DFT results

r²SCAN predicts that CsSr2TaO5 (space group Immm, #71) has an E(VB) − E(VB−1) of 0.09 eV.
r²SCAN+rVV10 predicts that KMnNpTe3 (space group P2_1/m, #11) has a conduction-band density-of-states effective mass of 4.0 m0, a Nc at 300 K of 2e+20 cm^-3, a separation between the lowest conduction band and the next one of the same spin of 0.00 eV, a mh of 0.72 m0, a mh* (DOS) of 2.7 m0 and an effective valence band density of states (300 K) of 1.1e+20 cm^-3.
r²SCAN predicts that HfZr2Pd4P4 (space group Pm) (remark: metallic, and in good metals electrons carry most of the heat) has a ratio of bulk to shear moduli (K/G) of 2.21, a longitudinal wave speed cL of 5.40 km s⁻¹, a shear-wave speed cs of 2.87 km s⁻¹, an average sound velocity of 3.21 km s⁻¹, a θ_Debye of 373 K and a minimum lattice thermal conductivity of 0.95 W m⁻¹ K⁻¹.
r²SCAN+rVV10 shifted to the HSE06 gap gives Li2Pb3NpSe6 (space group C2/m, #12) a calculated absorption onset relative to the band gap of 0.26 eV, a photon energy hν at the 10 per micron onset of direct absorption of 2.72 eV, a coefficient of direct absorption for 589 nm light of 7.6 per μm and a limiting efficiency of a 0.5-micrometre-thick solar cell based on the direct absorption spectrum of 23.6 %.
r²SCAN gives MnFe (space group Pmmn, #59) a net magnetization of 0.00 μB per atom.
r²SCAN predicts that TlEu(CO3)2 (space group C2/c, #15) has an electron effective mass of 12.00 m0.
r²SCAN gives V3Ga2N (space group P4_132, #213) a Re(ε) at 633 nm of 2.2 and an ε″(633 nm) of 20.
HSE predicts that Ti3Au4Sn4 (space group I-42m, #121) has a calculated minimum vertical gap between the valence and conduction bands of 1.11 eV, a calculated band gap including spin-orbit coupling of 0.61 eV and a calculated min. direct gap (incl. SOC) of 1.05 eV.
r²SCAN predicts that zirconium monosulfide (space group P6_3/mmc, #194) has a per-atom electron population of the occupied Zr(4d) states of 3.2, a band center ε_4d − EF of occupied Zr states of -3.15 eV, a per-atom electron population of the occupied S(3p) states of 4.5 and a band center ε_3p − EF of occupied S states of -5.44 eV.
r²SCAN gives ScCoBN (space group P4/nmm, #129) an elastic stiffness constant C11 of 346 GPa, an elastic stiffness constant C12 of 168 GPa, an elastic stiffness constant C13 of 145 GPa, an elastic stiffness constant C33 of 448 GPa, an elastic stiffness constant C44 of 129 GPa and an elastic stiffness constant C66 of 155 GPa.
r²SCAN gives AgMgAlF6 (space group P-31c, #163) a ratio of bulk to shear moduli (K/G) of 2.90, a longitudinal wave speed cL of 4.75 km s⁻¹, a shear-wave speed cs of 2.31 km s⁻¹, an average sound velocity of 2.59 km s⁻¹, a θ_Debye of 329 K and a minimum lattice thermal conductivity of 0.95 W m⁻¹ K⁻¹.
r²SCAN gives BaPdCuSi (space group R3m, #160) an atomic volume of 22.2 Å^3/atom.
r²SCAN+U predicts that gammaII-dilithium manganese silicate has a shortest Si–O bond length of 1.64 angstrom, a shortest Li–O bond length of 1.93 angstrom and a shortest Mn–O bond length of 2.05 angstrom.
HSE gives CdSb2 (space group P43212) a calculated energy gap of 1.20 eV.
r²SCAN+SOC predicts that Mn3Si2Se6 (space group P-31c, #163) has a magnetocrystalline anisotropy coefficient of -0.54 MJ/m³, a magnetocrystalline energy of -0.28 meV per magnetic atom and a spin part of the magnetisation of 0.24 T.
r²SCAN+rVV10 predicts that MnSn2Se3 (space group Pnma) has an average Bader volume of Mn of 14.3 Å^3, an average Bader volume of Sn of 25.8 Å^3 and an average Bader volume of Se of 31.8 Å^3.